{"compound": "Si2CGe", "space_group": "P3m1", "system": "(11-20) surface, 7.0 Å film", "method": "DFT (PBE)", "E_vac − E_CBM [eV]": 4.45}
{"compound": "GaAl2", "space_group": "Immm", "system": "(001) surface, 8.7 Å film", "method": "DFT (PBE)", "surface energy [J/m²]": 0.91}
{"compound": "rutile GeO2", "system": "N_O center, substituted fraction x = 1/16", "method": "BLYP", "net magnetic moment of the simulation cell (spin only) [Bohr magnetons]": 1, "maximum local spin moment [Bohr magnetons]": 0.577}
{"compound": "(110) Nb surface", "system": "7.0 Å thin film", "method": "MEAM (force field)", "surface energy [J/m²]": 2.31, "lab value": "Nb (Im-3m): mean surface energy = 2.1 J/m² (high temperature, near melting point)"}